{"compound": "Hg2MgZn3Se6", "space_group": "P1, triclinic", "method": "MACE-MPA-0 (machine-learned potential)", "volume [Å³/atom]": 26.5}
{"compound": "wurtzite aluminum nitride", "space_group": "P63mc, hexagonal", "system": "V_N×, supercell size: 36 atoms", "method": "PBEsol", "mean outward shift of the defect site's first shell of neighbours [Å]": -0.027, "largest shift of a host atom [Å]": 0.035}
{"compound": "Sn2Ge3SiN8", "space_group": "Pm, monoclinic", "system": "V_Sn× (site 2 of 2), supercell size: 28 atoms", "method": "HSEsol", "remark": "doubtful", "calculated widest gap near the Fermi level [eV]": 0.904, "net spin moment of the cell [μB]": 4}
{"compound": "Ga2TeSe", "space_group": "P-3m1", "system": "sheet, 3 layers", "method": "optB86b-vdW", "mean electron mass [m_e]": 0.13}
{"compound": "CdZnSeTe (11-20) surface", "space_group": "P3m1, trigonal", "system": "6.5 Å thin film", "method": "HSE06@PBE", "calculated smallest direct gap [eV]": 2.512}
{"compound": "Heusler Ni2MnSn", "space_group": "Fm-3m, cubic", "method": "PBE", "density of states within about 0.2 eV of the Fermi level [states/eV per atom]": 0.613, "mean Fermi velocity [10⁵ m/s]": 4.599, "spin polarisation near the Fermi level [%]": -25.26, "largest spin moment on one atom [μB]": 3.460}
{"compound": "nickel (001) surface", "space_group": "Fm-3m, cubic", "system": "5.2 Å thin film", "observed": "work function = 5.22 eV ((001) face)", "method": "PBEsol", "work function [eV]": 5.03}
{"compound": "In4Al4As3PBi4", "space_group": "Imm2, orthorhombic", "method": "PBE", "remark": "doubtful: it includes the strain energy of another functional's geometry", "energy of mixing from InAlAsBi and InAlPBi in the Pmm2 structure [meV/atom]": 0.919}
{"compound": "AgBiS (010) surface", "space_group": "Pnma, orthorhombic", "system": "6.6 Å thin film", "method": "HSE06", "ionization energy [eV]": 5.22}
{"compound": "TiNbO4", "space_group": "Cmmm", "system": "(100) surface, 13.4 Å film", "method": "optB88-vdW", "work function [eV]": 5.15}
{"compound": "copper", "system": "slab cut parallel to the (111) plane, about 10 Å thick, with palladium in place of the outermost copper", "method": "revPBE", "work function [eV]": 5.03}
{"compound": "ordered Ta0.25Nb0.75P", "space_group": "Pmm2, orthorhombic", "system": "Hf_Nb (site 3 of 3), 1-in-12 doping, with -1.2% equibiaxial strain parallel to (010), a {100} plane of the underlying tetragonal lattice", "method": "SevenNet-0 (machine-learned potential)", "substitution energy [eV]": -0.40}
{"compound": "GaAlS3 (001) surface", "space_group": "C2/m, monoclinic", "system": "13.5 Å thin film", "method": "r2SCAN", "mean distance to the nearest neighbour [Å]": 2.259, "distance between the film's outermost nuclei [Å]": 12.46, "shortest distance between two atoms [Å]": 2.217}
{"compound": "CdHgBeTe3", "space_group": "P3m1", "system": "(11-20) surface, 8.9 Å film", "method": "PBE", "surface energy [J/m2]": 0.08}
{"compound": "AgCu2Sn (100) surface", "space_group": "Pmn21, orthorhombic", "system": "4.4 Å thin film", "method": "PBE", "remark": "doubtful: it includes the strain energy of another functional's geometry", "surface energy [J/m2]": 0.57}
{"compound": "NaLiAu2Ge2", "space_group": "Imm2, orthorhombic", "system": "V_Au×, supercell size: 24 atoms", "method": "PBEsol", "mean outward shift of the defect site's first shell of neighbours [Å]": 0.037, "largest shift of a host atom [Å]": 0.165}
{"compound": "SrIn2P2", "space_group": "P63/mmc", "method": "PBE", "calculated smallest direct gap [eV]": 0.163}
{"compound": "TiPtSi", "space_group": "Pnma, orthorhombic", "system": "V_Ti×, relative to the pure elements, supercell of 24 atoms", "method": "PW91", "remark": "doubtful: it includes the strain energy of another functional's geometry", "defect formation energy [eV]": 2.89}
{"compound": "CrNbC2", "space_group": "P-6m2", "system": "(11-20) surface, 5.8 Å film", "method": "r2SCAN", "remark": "doubtful", "density of states within about 0.2 eV of the Fermi level [states/eV per atom]": 0.822}
{"compound": "Cs3BrI2 (100) surface", "space_group": "Cmmm, orthorhombic", "system": "15.7 Å thin film", "method": "PBEsol", "electron affinity [eV]": 1.44}
{"compound": "CoCuAl", "space_group": "F-43m", "system": "(110) surface, 9.7 Å film", "method": "PBEsol", "surface energy [J/m2]": 1.44}
{"compound": "AuPdSn2", "system": "slab cut parallel to the (11-20) plane, about 8 Å thick, with indium in place of the outermost tin", "method": "PBE", "work function [eV]": 4.17}
{"compound": "ordered Ga0.5Al0.5N (110) surface", "space_group": "P4/mmm, tetragonal", "system": "8.3 Å thin film", "method": "r²SCAN+SOC", "ionization energy [eV]": 4.43}
{"compound": "SnSeTe", "space_group": "P3m1, trigonal", "method": "PBEsol+D3(BJ)", "density of states within about 0.2 eV of the Fermi level [states/eV per atom]": 0.511, "mean Fermi velocity [10⁵ m/s]": 7.314}